First-principles data

Within Stillinger-Weber (force field), Hg4Te3Se in P-43m is found to have a Hill-averaged shear modulus G<sub>H</sub> of 15.23 GPa, a polycrystalline Young's modulus (Hill) of 41.01 GPa, a Γ-point frequency of the computational cell's topmost phonon branch of 197.9 cm⁻¹, an enthalpy of mixing ΔH<sub>mix</sub> from the F-43m end members HgTe and HgSe of 5.745 meV/atom, a VRH Poisson's ratio of 0.346 and a polycrystalline longitudinal sound velocity of 2.820 km/s.
SSb<sub>8</sub>Se<sub>5</sub>Te<sub>6</sub> in P1, #1 was studied in PET-OMAD-S+D3(BJ) (machine-learned potential), where its Hill-averaged shear modulus G<sub>H</sub> equals 22.84 GPa, its polycrystalline Young's modulus (Hill) equals 59.17 GPa, its Γ-point frequency of the computational cell's topmost phonon branch equals 210.3 cm⁻¹ and its enthalpy of mixing ΔH<sub>mix</sub> from the P1 end members Sb<sub>4</sub>S<sub>3</sub>Te<sub>3</sub> and Sb<sub>4</sub>Se<sub>3</sub>Te<sub>3</sub> equals 0.730 meV/atom.
Ag<sub>4</sub>CsK<sub>3</sub>Te<sub>8</sub>Ti<sub>2</sub> in Amm2, #38 was studied in PET-OMat-S+D3(BJ) (machine-learned potential), where its Hill-averaged shear modulus G<sub>H</sub> equals 9.60 GPa, its polycrystalline Young's modulus (Hill) equals 25.38 GPa, its Γ-point frequency of the computational cell's topmost phonon branch equals 275.6 cm⁻¹, its enthalpy of mixing ΔH<sub>mix</sub> from the P42/mcm end members Cs<sub>2</sub>Ag<sub>2</sub>TiTe<sub>4</sub> and K<sub>2</sub>Ag<sub>2</sub>TiTe<sub>4</sub> equals 3.680 meV/atom, its VRH Poisson's ratio equals 0.322 and its polycrystalline longitudinal sound velocity equals 2.658 km/s.
Within PET-MAD-S 1.6 (machine-learned potential), Al<sub>3</sub>Ga<sub>4</sub>Zn in Cm, #8 is found to have a Hill-averaged shear modulus G<sub>H</sub> of 36.48 GPa, a polycrystalline Young's modulus (Hill) of 92.63 GPa, a Γ-point frequency of the computational cell's topmost phonon branch of 334.9 cm⁻¹, an enthalpy of mixing ΔH<sub>mix</sub> from the Aem2 end members GaAl and GaZn of -14.81 meV/atom, a VRH Poisson's ratio of 0.270 and a polycrystalline longitudinal sound velocity of 4.980 km/s.
AlIn<sub>2</sub>N<sub>3</sub> in Cmc2<sub>1</sub>, #36 was studied in MACE-MPA-0 (machine-learned potential), where its Hill-averaged shear modulus G<sub>H</sub> equals 64.19 GPa, its polycrystalline Young's modulus (Hill) equals 165.7 GPa, its VRH Poisson's ratio equals 0.290, its estimated Vickers hardness (empirical correlation) equals 9.693 GPa, its polycrystalline longitudinal sound velocity equals 6.072 km/s and its polycrystalline shear wave velocity equals 3.300 km/s.
Within MACE-MPA-0 (machine-learned potential), IrPd<sub>3</sub> in P2<sub>1</sub>/m, #11 is found to have a Hill-averaged shear modulus G<sub>H</sub> of 76.65 GPa and a polycrystalline Young's modulus (Hill) of 203.7 GPa.
Within PET-OMAD-S (machine-learned potential), L12 AgAu3 in Pm-3m is found to have a Hill-averaged shear modulus G<sub>H</sub> of 28.39 GPa, a polycrystalline Young's modulus (Hill) of 79.97 GPa and an alloy formation energy referenced to the Fm-3m phases of gold and silver of -42.84 meV/atom.
Within PBE+D3, Bi<sub>3</sub>SeTe<sub>2</sub> in P3m1, #156 is found to have a Hill-averaged shear modulus G<sub>H</sub> of 21.82 GPa, a polycrystalline Young's modulus (Hill) of 54.26 GPa, an elastic stiffness coefficient c<sub>11</sub> of 76.45 GPa and an elastic stiffness coefficient c<sub>12</sub> of 21.03 GPa.
Within rev-vdW-DF2, GeSb2Se2Te2 in R3m is found to have a Hill-averaged shear modulus G<sub>H</sub> of 24.08 GPa, a polycrystalline Young's modulus (Hill) of 59.85 GPa, an elastic stiffness coefficient c<sub>11</sub> of 80.71 GPa, an elastic stiffness coefficient c<sub>12</sub> of 22.04 GPa and an elastic stiffness coefficient c<sub>13</sub> of 25.60 GPa.
Within MACE-MPA-0 (machine-learned potential), AlGaIn2N6Sc2 in No. 8 is found to have a Hill-averaged shear modulus G<sub>H</sub> of 52.41 GPa, a polycrystalline Young's modulus (Hill) of 138.5 GPa, a Γ-point frequency of the computational cell's topmost phonon branch of 646.0 cm⁻¹ and an enthalpy of mixing ΔH<sub>mix</sub> from the Cm end members ScInAlN<sub>3</sub> and ScInGaN<sub>3</sub> of 1.013 meV/atom.
FeMoAs2 in Pmn21 was studied in PET-OMat-S (machine-learned potential), where its Hill-averaged shear modulus G<sub>H</sub> equals 67.93 GPa, its polycrystalline Young's modulus (Hill) equals 174.5 GPa, its VRH Poisson's ratio equals 0.285, its polycrystalline longitudinal sound velocity equals 5.287 km/s, its polycrystalline shear wave velocity equals 2.901 km/s and its Debye temperature from elastic wave velocities equals 386.1 K.
Mg4CdS5 in I-4m2 was studied in PET-OMAD-S+D3(BJ) (machine-learned potential), where its Hill-averaged shear modulus G<sub>H</sub> equals 16.07 GPa, its polycrystalline Young's modulus (Hill) equals 44.28 GPa, its elastic stiffness coefficient c<sub>11</sub> equals 87.66 GPa, its elastic stiffness coefficient c<sub>12</sub> equals 39.86 GPa, its elastic stiffness coefficient c<sub>13</sub> equals 54.76 GPa and its elastic stiffness coefficient c<sub>33</sub> equals 70.51 GPa.
Within PET-OMat-S+D3(BJ) (machine-learned potential), Bi<sub>2</sub>Sb<sub>2</sub>SeTe<sub>5</sub> in Pm, #6 is found to have a Hill-averaged shear modulus G<sub>H</sub> of 17.37 GPa, a polycrystalline Young's modulus (Hill) of 45.06 GPa and a VRH Poisson's ratio of 0.297.
As<sub>2</sub>GaIn<sub>2</sub>Sb in Cm, #8 was studied in PET-OMat-S+D3(BJ) (machine-learned potential), where its Hill-averaged shear modulus G<sub>H</sub> equals 25.63 GPa, its polycrystalline Young's modulus (Hill) equals 66.01 GPa, its VRH Poisson's ratio equals 0.288, its estimated Vickers hardness (empirical correlation) equals 3.870 GPa, its polycrystalline longitudinal sound velocity equals 3.942 km/s and its polycrystalline shear wave velocity equals 2.152 km/s.
CuAu-ordered Al<sub>0.5</sub>In<sub>0.5</sub>As in P-4m2, #115 was studied in DFT-PBE, where its Hill-averaged shear modulus G<sub>H</sub> equals 31.73 GPa, its polycrystalline Young's modulus (Hill) equals 80.43 GPa, its enthalpy of mixing ΔH<sub>mix</sub> from the F-43m end members InAs and AlAs equals 15.83 meV/atom, its VRH Poisson's ratio equals 0.268, its polycrystalline longitudinal sound velocity equals 4.663 km/s and its polycrystalline shear wave velocity equals 2.627 km/s.
GeSi9 in Cm was studied in PET-MAD-S 1.6 (machine-learned potential), where its Hill-averaged shear modulus G<sub>H</sub> equals 54.52 GPa, its polycrystalline Young's modulus (Hill) equals 134.9 GPa, its VRH Poisson's ratio equals 0.237 and its estimated Vickers hardness (empirical correlation) equals 8.232 GPa.